DFT results

r²SCAN predicts that Ca₃In₂O₆ [I4/mmm, no. 139] (at p = 6 GPa) (remark: without LO-TO splitting) has a highest Γ-point phonon frequency of 728 cm^-1.